alpha-aluminum(III) oxide, Au<sub>Al</sub> defect, charge -1, spin 1/2, about C1 symmetry, nucleus: O with 3 Al at 1.77 to 1.88 Å and 1 Au at 2.15 Å, 2.15 Å from the atom with the most spin by HSE06 => ¹⁷O hyperfine coupling (A<sub>xx</sub> + A<sub>yy</sub> + A<sub>zz</sub>)/3 6.54 MHz, electron–nuclear dipolar coupling constant T for ¹⁷O (A∥ = A<sub>iso</sub> + 2T) 1.05 MHz, e²qQ/h for ¹⁷O 2.03 MHz, η 0.72, local spin population from Voronoi analysis -0.006 electrons, atomic s spin population ρ<sub>s</sub> (PAW sphere) -0.001 electrons
H-passivated Ge(111), one H per top Ge, reaction Ge-H* + WF6 → Ge-WF5* + HF (ligand exchange on a hydrogen-ended surface), surface cell area 1.25 nm² by r²SCAN+rVV10 => r(W-Ge), bond formed, in the product geometry 2.63 Å
a-Ta<sub>2</sub>O<sub>5</sub>, reaction Ta-O + H2S → Ta-SH + H-O of one molecule with one Ta-O bond, one representative site, d(Ta–O) = 1.9 Å, ∠Ta–O–Ta = 141°, attacked Ta bound to 6 O, leaving O to 2 Ta by r²SCAN on r²SCAN+rVV10 geometries (remark: barely checked against measurements; a learned potential made the glass; other bonds change too; probably about 0.2 eV too low, to judge by coupled cluster on molecules; the search is unsure in glasses with a metal; the attacked bond doesn't fully break) => E<sub>TS</sub> (vs. free gas + empty glass) 2.65 eV, activation energy relative to the molecule's lowest-energy state next to the bond 0.53 eV
amorphous GaZnO_x (Ga/Zn = 1/1), metal atom (of those within 4 Å) whose 1s level changes most at an O vacancy (charge +2) by HSE06 ΔSCF on r²SCAN geometries (remark: not checked against measurements; a learned potential made the glass; without the cell's charged background, about 0.2 eV higher per unit of positive charge; most sites include a lasting rearrangement of the glass) => Zn 2p binding energy minus its mean value in the defect-free film (averaged over 27 Zn sites) 0.52 eV, Zn 2p binding energy minus its mean value in the defect-free film (minimum over 27 Zn sites) -0.62 eV, XPS binding-energy shift of Zn 2p from the zinc average in the defect-free film (highest value among 27 sites where the probed atom is Zn) 1.42 eV, mean Zn 2p core-level binding-energy shift over the 7 sites bonded to 3 O (relative to the Zn mean in the defect-free film) 0.92 eV, mean Zn 2p core-level binding-energy shift over the 20 sites bonded to 4 O (relative to the Zn mean in the defect-free film) 0.39 eV
bare wurtzite ZnO(10-10), ordered monolayer of the thiol C6HF5S (R-SH → RS* + H*, R = pentafluorophenyl, H* on a surface anion), 2.98 molecules per nm², 1 per cell by r²SCAN+rVV10 on rev-vdW-DF2 geometries (remark: this kind of calculation missed its lab check; such changes were mostly too negative) => ΔWF upon coating (vacuum-level offset, band bending not included) 0.30 eV
reaction CH4* → CH3* + H* on Si-terminated tetragonal MoSi2(112) precovered with 6.5 CH3 per nm², 1.24 nm² surface supercell by optB88-vdW//rev-vdW-DF2 (remark: the same calculation in rev-vdW-DF2 missed its lab check on clean surfaces' barriers; the surface itself rearranges; the layer has a lower arrangement that the search missed; may include a further rebuilding of the surface) => transition-state energy relative to the adsorbed reactant 2.12 eV
α-cristobalite SiO2(101) with 4.9 single silanols per nm², reaction O-InMe2* + H2O2 → O-InMe(OMe)* + H2O (oxidant's insertion; following O-H* + InMe3 → O-InMe2* + CH4; the grafted In is bonded to one O and one OH of the surface), 1.63 nm² cell by HSE06-D3(BJ)//r²SCAN+rVV10 (remark: not checked against measurements; a higher saddle may lie on the way; other bonds change too) => activation energy from the adsorbed state 1.44 eV, ΔE‡ relative to separated reactants 0.62 eV, reverse barrier, transition-state energy minus that of an intermediate 4.91 eV
diamond (carbon), nearest-neighbor S<sub>C</sub>–V<sub>C</sub> pair, charge -1, spin 1/2, about D3d symmetry, nucleus: C with 4 C at 1.52 to 1.55 Å, 2.67 Å from the atom with the most spin, mean of 12 alike by r²SCAN on HSE06 geometries (remark: in a test radical the isotropic part was over 25% off the all-electron value) => A<sub>iso</sub>(¹³C) -4.40 MHz, axial component b of the carbon-13 hyperfine tensor (A∥ = a + 2b) 0.37 MHz
bare (110)-oriented tungsten surface, surface W atom (bonded to 10 W, and to Br of the adsorbate; level with the adsorbate-free surface's top heavy atom; one of 2 alike) beside intact adsorbed HBr, adsorption density 0.88 nm⁻² by r²SCAN on r²SCAN+rVV10 geometries (remark: at best metastable, as a reacted form is lower) => Bader charge on W in the ground state 0.03 e, q<sub>Bader</sub>(W) with the core hole (hole charge included) -0.54 e
palladium (Fm-3m), under uniaxial tension along [111], all other stress components relaxed by r2SCAN (remark: a lower, probably false magnetic state was set aside; past the first instability in r2SCAN) => strain perpendicular to both the pulling direction and [1-10] at 10% axial extension -2.5 %, strain perpendicular to both the pulling direction and [1-10] at 12.5% axial extension -2.8 %, strain perpendicular to both the pulling direction and [1-10] at 15% axial extension -3.1 %, strain perpendicular to both the pulling direction and [1-10] at 17.5% axial extension -3.4 %, strain perpendicular to both the pulling direction and [1-10] at 18.8% axial extension -3.5 %, strain perpendicular to both the pulling direction and [1-10] at 20% axial extension -3.6 %
monoclinic gallium sesquioxide, nearest-neighbor Li<sub>Ga</sub>–Li<sub>i</sub> pair, q = -1, 6-fold coordinated Ga site, host Ga–O bond lengths 1.94–2.08 Å by r2SCAN => mean Bader charge per atom for 2 O atoms lying 1.8 Å from the defect center -1.35 e, Bader charge of one O atom 1.9 Å from the defect center -1.34 e, mean Bader charge per atom for 3 O atoms lying 2.5 Å from the defect center -1.32 e, Bader charge of one O atom 3.0 Å from the defect center -1.34 e, average Bader charge of 3 Ga atoms 3.0 Å from the defect center (lower-valued of 2 types at that distance) 1.88 e, 2-atom average QTAIM charge for the higher-valued of 2 kinds of Ga site 3.0 Å from the defect centre 2.00 e
gaseous Ru(N(CH3)2)F4 by ωB97M-V//ωB97X-D3(BJ) => energy of the quartet relative to the doublet 20.4 kJ/mol
ligand-exchange pathway from HfI<sub>4</sub> + In(CH<sub>3</sub>)<sub>3</sub> to Hf(CH<sub>3</sub>)I<sub>3</sub> + In(CH<sub>3</sub>)<sub>2</sub>I in the gas phase by r²SCAN-D4//ωB97X-D3(BJ) (remark: not checked against measurements) => H(products) − H(reactants) at 298 K -15.4 kJ/mol
the reaction Ni(iPr-amd)2* → Ni(iPr-amd)* + iPr-amd* on Al/Ni-terminated NiAl(110) precovered with 1.8 CH3CH(CH2)CH3 per nm², 1.64 nm² cell, iPr-amd: N,N'-diisopropylacetamidinate by optB88-vdW//rev-vdW-DF2 (remark: the same calculation in rev-vdW-DF2 missed its lab check on clean surfaces' barriers; the barrier may be far too high, as the path may not begin at the reactant's lowest pose; the surface itself rearranges; the layer rearranges into a higher form than its reference, and a lower one may exist; the clean surface was searched harder than the layer; it binds differently on the clean surface) => transition-state energy relative to that on the clean surface, both referenced to the gas phase 1.36 eV
protonolysis reaction GaF<sub>2</sub>I(g) + HI(g) → GaFI<sub>2</sub>(g) + HF(g) by transition-state theory with Eckart tunneling on ωB97M-V//ωB97X-D3(BJ) (remark: this method missed its lab check on rates; overstated, as the saddle lies below the reactants) => log10 k at 100 °C (high-pressure limit, k in cm³ molecule⁻¹ s⁻¹) -11.7, log10 k at 200 °C (high-pressure limit, k in cm³ molecule⁻¹ s⁻¹) -12.0, log10 k at 300 °C (high-pressure limit, k in cm³ molecule⁻¹ s⁻¹) -12.1, log10 k at 400 °C (high-pressure limit, k in cm³ molecule⁻¹ s⁻¹) -12.2
bare In<sub>0.5</sub>Ga<sub>0.5</sub>As (110) substrate, surface In atom (bonded to 3 As, and to N of the adsorbate; 0.4 Å below the adsorbate-free surface's top heavy atom) beside intact adsorbed SiMe3(NMe2), adsorption density 0.69 nm⁻² by HSE06 ΔSCF on r²SCAN+rVV10 geometries (remark: its lab check passed, but had no case like this; the alloy is an ordered stand-in) => In 3d5/2 core-level shift with respect to the substrate line 0.16 eV
amorphous Ga-Zn oxide (Ga:Zn = 2:1), Ga atom (bonded to 4 O; 3.02 Å from the defect) at an O vacancy holding one H (charge +1; as H on metal; the missing O was bonded to 3 Ga; nearest metals Ga at 1.7 Å, Ga at 2.1 Å, Ga at 3.0 Å, Ga at 3.0 Å and Zn at 3.1 Å) by LAK on r²SCAN geometries (remark: such values missed their lab check; a learned potential made the glass) => C_Q (e²qQ/h) of ⁷¹Ga -13.8 MHz
monoclinic zirconium(IV) oxide (P2<sub>1</sub>/c), nearest-neighbor Al<sub>Zr</sub>–Al<sub>Zr</sub> pair, charge -1, spin 1/2, about C1 symmetry, nucleus: Zr with 7 O at 2.09 to 2.25 Å, 3.42 Å from the atom with the most spin by r²SCAN on HSE06 geometries (remark: this charge is never the stable one; the sign means little, as η is near 1) => quadrupolar coupling constant of ⁹¹Zr 24.1 MHz
(2×2) reconstruction of clean InAs(111)B, reaction HCl(g) → Cl* + H* (dissociative adsorption) at two atoms of one trimer (bare As and bare As), surface cell area 1.92 nm² by transition-state theory on HSE06-D3(BJ)//r²SCAN+rVV10 (remark: r2SCAN+rVV10 missed its lab check on barriers; a lower path may exist) => log10 r (r in s⁻¹ per free site), from the gas phase at 1 Torr and 400 °C -4.4, log10 r (r in s⁻¹ per free site), from the gas phase at 1 Torr and 550 °C -3.0, log10 r (r in s⁻¹ per free site), from the gas phase at 1 Torr and 700 °C -2.0, log10 of the rate constant in s⁻¹ from the adsorbed state at 400 °C 2.2, log10 of the rate constant in s⁻¹ from the adsorbed state at 550 °C 4.1, log10 of the rate constant in s⁻¹ from the adsorbed state at 700 °C 5.3
Pt_Ta in a-TaC, site average by RPBE on r²SCAN geometries (remark: not checked against measurements; a learned potential made the glass) => substitution energy relative to bulk Pt and bulk Ta 1.95 eV
Zr-substituted GaAs (F-43m, Ga-site dopant fraction 6.25%, dopant concentration 1.4×10²¹ cm⁻³), periodic dopants in charge state q = 0, undoped lattice parameters from r2SCAN, w/o SOC by HSE06 on r²SCAN geometries (remark: not checked against measurements) => shift of the valence band maximum on doping, referenced to the host atomic cores -0.216 eV, Bloch spectral weight of the VB edge 90 %, zirconium character of the valence band edge 5.1 %, valence band edge spin splitting (minority minus majority) 0.019 eV, CBM energy of the doped crystal relative to the pristine CBM, after alignment at the host cores 0.127 eV, unfolded spectral weight of the conduction band minimum 87 %
reaction Zr(CH3)2Cp2* → Zr(CH3)2(Cp)* + (Cp)* on Al-terminated D023-ZrAl3(110) by r²SCAN+rVV10//rev-vdW-DF2 (remark: the same calculation in rev-vdW-DF2 missed its lab check; the barrier may be far too high, as the path may not begin at the reactant's lowest pose; the saddle is mainly another motion than the bond's breaking) => transition-state energy relative to the adsorbed reactant 1.44 eV, transition-state level on the energy profile, with the gas-phase reactant as zero 0.59 eV
a-GeSe, reaction Ge-Se + H2 → Ge-H + H-Se of one molecule with one Ge-Se bond, at one Ge–Se bond (2.48 Å) chosen for its low-lying transition state, where the attacked Ge has 2 Se and 2 Ge neighbors and the leaving Se has 2 Ge neighbors and a bond angle of 86° by r²SCAN on r²SCAN+rVV10 geometries (remark: barely checked against measurements; a learned potential made the glass; probably about 0.2 eV too low, to judge by coupled cluster on molecules) => E<sub>TS</sub> (vs. free gas + empty glass) 1.02 eV, activation energy relative to the molecule's lowest-energy state next to the bond 0.90 eV
TiSi2 (Cmcm), K on Ti's site by RPBE on r²SCAN geometries (remark: not checked against measurements) => dissolution energy of K with elemental bulk K and Ti as reference states 6.10 eV
amorphous InZnO_x (In/Zn = 5/1), O atom (bonded to 1 In and 2 Zn; 2.88 Å from the defect) at interstitial H (charge -1; as H on metal; nearest metals Zn at 1.7 Å, In at 2.2 Å, In at 2.4 Å, Zn at 3.1 Å and In at 3.1 Å) by LAK on r²SCAN geometries (remark: such values missed their lab check; a learned potential made the glass; usually not the lowest form at this charge; includes a lasting rearrangement of the glass) => NQCC C_Q for ¹⁷O 4.47 MHz
Br-substituted ZnSe (F-43m, Se-site dopant fraction 6.25%, dopant concentration 1.4×10²¹ cm⁻³), periodic dopants in charge state q = 0, undoped lattice parameters from r2SCAN, w/o SOC by LAK on r²SCAN geometries (remark: the same calculation in HSE06 missed its lab check; the sampled k-points may miss some valleys) => optical bandgap increase of the undoped host with as many excess electrons in a homogeneous neutralizing background 1.370 eV, m*<sub>opt</sub> (undoped host + jellium, same electron concentration) 0.412 m0, unscreened plasma frequency of the undoped host with the same number of electrons in a jellium background 2.14 eV
amorphous indium gallium zinc oxide with an atomic ratio of In:Ga:Zn = 2:3:1, 14 O atoms (those within 4 Å of the defect) at an O vacancy holding one H (charge -1; as H on metal; the missing O was bonded to 2 In and 2 Ga; nearest metals Ga at 1.8 Å, In at 2.4 Å, Ga at 2.5 Å, In at 3.1 Å and In at 3.3 Å) by r2SCAN (remark: not checked against measurements; a learned potential made the glass; it may ionize in a larger cell; metals trap two of the electrons, and in HSE06 such forms are almost never as stable as charge +1; without the cell's charged background, about 0.2 eV higher per unit of positive charge) => average initial-state O 1s BE shift vs. the same atoms in the defect-free cell 0.11 eV
amorphous InZnO_x (In/Zn = 1/1), Zn atom (bonded to 4 O; 3.02 Å from the defect) at an O vacancy holding one H (charge -1; as H on metal; the missing O was bonded to 1 In and 2 Zn; nearest metals Zn at 1.7 Å, Zn at 1.9 Å, In at 2.1 Å, Zn at 3.3 Å and Zn at 3.5 Å) by r2SCAN (remark: not checked against measurements; a learned potential made the glass; it may ionize in a larger cell; metals trap two of the electrons, and in HSE06 such forms are almost never as stable as charge +1; without the cell's charged background, about 0.2 eV higher per unit of positive charge; with the core hole its sign may differ) => initial-state ΔBE(Zn 1s) vs. the Zn mean in the defect-free film 0.00 eV, initial-state Zn 1s core-level binding energy shift relative to the same atom in the defect-free structure 0.03 eV
clean bixbyite Y<sub>2</sub>O<sub>3</sub>(111) surface, etch step CH2F2(g) → CH2F (on 1 O and 1 Y) + F (on 3 Y) (CH2F2 breaking its C-F bond), 1.94 nm² supercell by HSE06-D3(BJ)//r²SCAN+rVV10 (remark: not checked against measurements) => activation energy from the adsorbed state 1.84 eV, E(TS) − E(separated reactants) 1.05 eV, reverse barrier 4.28 eV
h-BN (P63/mmc), C on B's site next to a vacancy of N, at the measured lattice, charge +1, spin 1/2, about C2v symmetry, nucleus: C with 2 N at 1.32 Å, part of the defect and with the most spin by HSE06 => A<sub>iso</sub>(¹³C) 602 MHz, axial component b of the carbon-13 hyperfine tensor (A∥ = a + 2b) 54.2 MHz, local spin population from Voronoi analysis 0.582 electrons, atomic s spin population ρ<sub>s</sub> (PAW sphere) 0.089 electrons, site-projected net spin of p character (PAW sphere) 0.313 electrons
Sb at the Σ13 (510)[001] STGB in bcc Mo, solute on the Mo site 3.0 Å away from the interface plane, boundary area of 0.76 nm² per solute atom by r2SCAN (remark: this method missed its lab check) => segregation energy relative to a substitutional site in bulk Mo (negative = favorable segregation) 0.08 eV
elementary step CHCCHCHO* + * → CCHCHO* + CH* on Pt(111) by RPBE//rev-vdW-DF2 (remark: the saddle has no imaginary mode on a rigid slab) => transition-state energy relative to the adsorbed reactant 1.03 eV